Calculated properties

formula, space group, case, method, remark, result
Cd2SnSiP4, I-4, Al on Si's site, HSE06 hybrid DFT, -, charge-state transition level (-1/+1) referenced to the VBM 0.31 eV; charge-state transition level (-1/+1) under the CBM 1.65 eV
SnGe3, P-4m2, dilute Sr solute, r2SCAN meta-GGA, it replaces Ge; with a chemical potential of 0.0 eV for the replaced atom, enthalpy of solution from the pure element 0.84 eV
Ba3SrTa2O9, P-3m1, "(01-11) surface, ending in BaO over Ba, from the bulk band edges", HSE06 hybrid DFT, -, ionization potential 4.51 eV
Ir3 La2 Mn1 (10-11), R-3m, "terminated by Ir over La and, on the other side, terminated by La over MnIr2", r2SCAN meta-GGA, -, average surface energy of the two slab faces 1.52 J/m²; tensile surface stress averaged over both faces and all in-plane directions 2.6 N/m